Crystal & Space group & Method & DOS near EF (about ±0.2 eV) [states/eV per atom] & Fermi velocity averaged over the Fermi surface [10⁵ m/s] & Spin polarization near the Fermi level [%] & Highest spin magnetic moment among all atomic sites [μB] \\
\hline
ZnNi3 & Pm-3m & DFT (LDA) & 1.176 & 2.252 & -32.40 & 0.404 \\